Computed values

a free-standing (101) film of 8 cation layers cut from polar orthorhombic (Pca21) ZrO2, polar axis c, in-plane lattice relaxed, with areas as cut, bare, faces named by its polarization as cut
functional: r²SCAN+rVV10
remark: not checked against measurements; the film left that phase as it relaxed, and what it became depends on the search
mean cation Bader charge QB in cation layer 7 from the positively polarised surface: 2.66 e
mean cation Bader charge QB in cation layer 8 from the positively polarised surface: 2.62 e

a free-standing (110) film of 12 cation layers cut from tetragonal (P42/nmc) Hf0.5Zr0.5O2, indexed on a 3.6 × 3.6 × 5.2 Å cell, Hf and Zr in alternate planes, bare
functional: r²SCAN+rVV10
remark: not checked against measurements; it may have no barrier to the lower form; only metastable
average net cation charge from Bader analysis in cation layer 7, counted from the termination with the higher vacuum level: 2.67 e
average net cation charge from Bader analysis in cation layer 8, counted from the termination with the higher vacuum level: 2.68 e
average net cation charge from Bader analysis in cation layer 9, counted from the termination with the higher vacuum level: 2.67 e
average net cation charge from Bader analysis in cation layer 10, counted from the termination with the higher vacuum level: 2.67 e
average net cation charge from Bader analysis in cation layer 11, counted from the termination with the higher vacuum level: 2.66 e
average net cation charge from Bader analysis in cation layer 12, counted from the termination with the higher vacuum level: 2.60 e